Calculated properties

## Cl-covered 4H-SiC(11-20) (bare starting surface, 11.2 Cl nm⁻²), removal of one surface atom as SiCl3(g), cell area 1.07 nm²
rev-vdW-DF2//r²SCAN+rVV10 results
remark: not checked against measurements; a rebuilt layer, which a real surface needn't reach; an upper bound
lowest removal energy found among the sites, with any ligands supplied by the surface: 2.68 eV